Simulation summary

We ran r2SCAN+U on MnO$_4$Ta [P$\bar{1}$] and found that its stiffness matrix element C$_{11}$ is 251 GPa, its stiffness matrix element C$_{12}$ is 142 GPa, its stiffness matrix element C$_{13}$ is 150 GPa, its stiffness matrix element C$_{22}$ is 356 GPa, its stiffness matrix element C$_{23}$ is 127 GPa and its stiffness matrix element C$_{33}$ is 267 GPa.

We ran r2SCAN on BaCa$_2$LaPt [P4/mmm] and found that its cell volume per atom is 39.0 Å3/atom.

When CrMn$_4$Te$_8$ [C2/m] is calculated with r2SCAN+rVV10, the Mn spin moment magnitude (with SOC) is 3.98 μ_B, the Cr spin moment magnitude (with SOC) is 3.35 μ_B, the Te spin moment magnitude (with SOC) is 0.17 μ_B and the net spin magnetic moment including spin–orbit interaction is 18.30 μB per formula unit.

We ran r2SCAN on Mg2MoCo5B2 [P4/mbm] and found that its absolute value of the nuclear quadrupole coupling constant of molybdenum is 3.20 MHz, its highest nuclear quadrupole resonance frequency of molybdenum is 0.961 MHz, its electric field gradient V$_{zz}$ at B is -0.29 ×10²¹ V/m², its asymmetry parameter of the electric field gradient at B is 0.23, its absolute value of the nuclear quadrupole coupling constant of boron is 0.289 MHz and its highest nuclear quadrupole resonance frequency of boron is 0.146 MHz.